hollandite Ir4KO8 (C2/m, No. 12), Mössbauer hyperfine parameters of 193Ir by r2SCAN => mean isomer shift against Ir metal -1.19 mm/s
monoclinic Cl6CsInZn2 (C2/c, No. 15) by r²SCAN+rVV10 => quadrupole coupling size (Zn) 11.4 MHz, highest NQR line (Zn) 3.06 MHz, field gradient Vzz (In) 3.17 ×10²¹ V/m², field gradient's asymmetry (In) 0.08, quadrupole coupling size (In) 59.1 MHz, highest NQR line (In) 9.84 MHz
tetragonal AlBaGa2Ru (P4/mmm, No. 123) by r2SCAN => quadrupole coupling size (Ru) 4.58 MHz, highest NQR line (Ru) 1.38 MHz, field gradient Vzz (Ga) -19.9 ×10²¹ V/m², field gradient's asymmetry (Ga) 0.10, quadrupole coupling size (Ga) 82.2 MHz, highest NQR line (Ga) 41.2 MHz
Sr2YNpS6 (P21/c) by r²SCAN+rVV10 => nearest neighbours (Np–S) 2.59 Å, nearest neighbours (Y–S) 2.69 Å, nearest neighbours (Sr–S) 2.96 Å
trigonal Cl6KNaPd (P312, No. 149) by r²SCAN+rVV10 shifted to the HSE06 gap => refractive index at 589 nm (across c) 2.05, refractive index at 589 nm (along c) 2.02
monoclinic K2NpRh2Se6 (C2/m, No. 12) by HSE06 => calculated band gap 1.65 eV
trigonal Mg3Pd4Y2 (P-3m1, No. 164) by r2SCAN => reflectance (450 nm) 37 %, reflectance (550 nm) 52 %, reflectance (633 nm) 58 %, reflectance (650 nm) 61 %
monoclinic Co2NP2Sr2 (C2/m, No. 12) by r2SCAN => elastic constant (C11) 195 GPa, elastic constant (C12) 31.1 GPa, elastic constant (C13) 37.7 GPa, elastic constant (C22) 159 GPa, elastic constant (C23) 48.2 GPa, elastic constant (C33) 111 GPa
tetragonal MgNaP (P4/nmm, No. 129) by r²SCAN shifted to the HSE06 gap => refractive index at 589 nm (across c) 2.71, refractive index at 589 nm (along c) 2.61
C13H18N2O4 (Cc) by r²SCAN+rVV10 => mean Bader basin volume (C) 10.2 Å³, mean Bader basin volume (H) 4.8 Å³, mean Bader basin volume (O) 18.3 Å³, mean Bader basin volume (N) 14.9 Å³
NbPd12Ga3 (P4/mmm) by r2SCAN => calculated band gap 0.00 eV
monoclinic IrMnRh2S8 (P2/m, No. 10) by r2SCAN => mean Bader charge (Mn) 1.00 e, mean Bader charge (Rh) 0.55 e, mean Bader charge (Ir) 0.61 e, mean Bader charge (S) -0.34 e
tetragonal CrPtTi2 (P4/mmm, No. 123) by r2SCAN => bulk modulus 171 GPa
monoclinic Ag2Al3Ca2 (C2/m, No. 12) by r2SCAN => field gradient Vzz (Ca) -1.39 ×10²¹ V/m², field gradient's asymmetry (Ca) 0.69, quadrupole coupling size (Ca) 1.37 MHz, highest NQR line (Ca) 0.279 MHz, field gradient Vzz (Ag) 5.81 ×10²¹ V/m², field gradient's asymmetry (Ag) 0.71
SrNiTiS3 (P21/m) by r2SCAN => bulk over shear modulus 1.70, longitudinal sound speed 5.51 km/s, transverse sound speed 3.16 km/s, mean sound speed 3.52 km/s, Debye temperature 393 K, minimum lattice thermal conductivity 0.93 W/(m K)
tetragonal Ba2IrRhSi2 (P-4m2, No. 115) by r²SCAN+rVV10 => shear modulus 23.7 GPa, Young's modulus 58.4 GPa, Poisson ratio 0.23, density 6.28 g/cm³, hydrostatic bulk modulus 26.6 GPa, universal anisotropy index 6.1
trigonal AgF6Pu (P-31c, No. 163) by r2SCAN => magnetisation 0.24 T
tetragonal InRu2V (P4/mmm, No. 123) by r2SCAN => reflectance (450 nm) 61 %, reflectance (550 nm) 57 %, reflectance (633 nm) 59 %, reflectance (650 nm) 59 %
orthorhombic Cd3Y (Cmcm, No. 63) by r2SCAN => plasma frequency 4.64 eV, rms Fermi velocity 6.51 ×10⁵ m/s, resistivity times mean free path 15.8 ×10⁻¹⁶ Ω m², lowest plasma frequency 3.99 eV, highest plasma frequency 5.30 eV, resistivity times mean free path along best axis 11.9 ×10⁻¹⁶ Ω m²
rhombohedral Ba4O12Ru3Ti (R-3m, No. 166) by r2SCAN => electron density of states mass 14 m_e, effective density of conduction states at 300 K 1.4e+21 per cm³, distance to the next conduction band of its spin 0.00 eV, hole mass 4.1 m_e, hole density of states mass 6.7 m_e, effective density of valence states at 300 K 4.3e+20 per cm³
hexagonal B6Nb2Y (P6/mmm, No. 191) by r2SCAN => interband ε2 (3 eV) 14, interband ε2 (5 eV) 9.1
rhombohedral Se8Ti3V (R-3m, No. 166) by r²SCAN+rVV10 => electrons per atom (filled shells, Ti 3d) 2.7, band centre from the Fermi level (filled shells, Ti 3d) -2.88 eV, electrons per atom (filled shells, V 3d) 3.7, band centre from the Fermi level (filled shells, V 3d) -2.25 eV, electrons per atom (filled shells, Se 4p) 4.4, band centre from the Fermi level (filled shells, Se 4p) -2.91 eV
monoclinic N4Sc5Zr (C2/m, No. 12) by r2SCAN => elastic constant (C46) -0.6 GPa
monoclinic RbSSe2SiTl (C2/m, No. 12) by r²SCAN+rVV10 => gap slope with pressure -100 meV/GPa, calculated gap slope with log volume 1.79 eV, calculated least direct gap slope with log volume 2.44 eV, hydrostatic bulk modulus 17.9 GPa